clean strained-Si (001) surface (2×1, −3.0% in-plane strain), reaction Ge (adatom) + Si (top layer) → Ge (top layer) + Si (adatom) (incorporation of an adatom), 2.22 nm² cell | HSE06-D3(BJ)//r²SCAN+rVV10 (remark: not checked against measurements) | ΔE_inc (negative if favourable): 0.07 eV